At the LAK on r2SCAN geometries level, a Zn atom (bonded to 4 O; 3.54 Å from the defect) at interstitial H (charge +1; as a hydroxyl; nearest metals Ga at 2.4 Å, In at 2.7 Å, Ga at 3.3 Å, Zn at 3.5 Å and Ga at 3.7 Å) in low-density a-InGaZnO4 (ρ = 4.75 g/cm³) (remark: such values missed their lab check; a learned potential made the glass) shows a ⁶⁷Zn quadrupolar coupling constant C_Q of 31.2 MHz.